Computed values

When a Zn atom (bonded to 4 O at 1.89 to 2.09 Å) in low-density a-InGaZnO4 (ρ = 4.75 g/cm³) (defect-free, melt-quenched sample 7) is calculated with r2SCAN with semicore states (remark: such values missed their lab check; a learned potential made the glass), the quadrupole coupling C_Q of ⁶⁷Zn is 25.4 MHz.

When F-43m InAs containing 6.6×10²⁰ cm⁻³ of Ge_In defects (3.7% of In sites) (ordered neutral dopants, r2SCAN+rVV10 lattice parameters of the pristine host, spin-orbit coupling neglected) is calculated with HSE06 on r2SCAN geometries (remark: not checked against measurements; one dopant per cell can't show mixed charge states), the number of free electrons per dopant is 1.

When 5-atom Nb cluster on the Cu(111) surface (most stable configuration found, no reaction with the surface) is calculated with GGA-PBEsol (remark: the same calculation in r2SCAN+rVV10 missed its lab check; the program warned about an electronic state), the binding energy per atom against free atoms (positive if bound) is 6.16 eV.

When MoOI4_ads → MoI4_ads + O_ads on silicon-terminated tetragonal MoSi2(112) is calculated with rev-vdW-DF2 (remark: an earlier saddle may be higher), the Mo-O distance in the transition state (breaking bond) is 2.58 Å, the magnitude of the transition state's imaginary frequency (rigid slab) is 5 cm-1, the net Bader charge on the adsorbate in the transition state is -2.12 e and the zero-point correction to the forward barrier is -0.01 eV.

When bis(cyclopentadienyl)ruthenium adsorbed on a full inhibitor layer of acetic acid (bound by AcOH + NH2* → C2H3O2* + NH3; 4.3 per nm²) on amorphous Si3N4 with 4.3 NH2 and 4.3 NH per 100 Å² of surface (cell footprint 1.16 nm², gas pressure set to 10 Pa) is calculated with transition-state theory on rev-vdW-DF2//r2SCAN+rVV10 (remark: not checked against measurements; one patch of a glass that a learned potential made; the slab has a lower form; with estimated vibrations), the log10 of the equilibrium fractional coverage by the intact molecule, ignoring reactions (250 °C) is -6.7.

When the reactant complex of the gas-phase protolysis Ru(EtCp)(dmpd) + HCl → Ru(dmpd)Cl + EtCpH (singlet; EtCpH: 1-ethylcyclopentadiene, dmpd: 2,4-dimethylpentadienyl) is calculated with ωB97M-V//ωB97X-D3(BJ) (remark: not checked against measurements), the enthalpy at 298 K relative to the separated reactants is -32.0 kJ/mol.

When an isolated pair of neutral Be and Fe atoms (lowest electronic state found, relative to the separate atoms) is calculated with scalar-relativistic MP2 (remark: not checked against measurements), the interaction energy (1.6 Å apart) is 0.187 eV, the interaction energy (1.8 Å apart) is 0.034 eV and the interaction energy (2 Å apart) is -0.439 eV.

We ran HSE06 hybrid DFT on an As–C defect pair (As_Si–C_i) in diamond cubic silicon in Fd-3m, #227 (spin state with total moment 0 μB for defect charge +1 and 1 μB for defect charge 0, metastable form of the defect at charge 0) and found that its mass-weighted displacement ΔQ between the charge states (+1/0) is 1.51 amu^½ Å and its largest displacement of an atom between the charge states (+1/0) is 0.25 Å.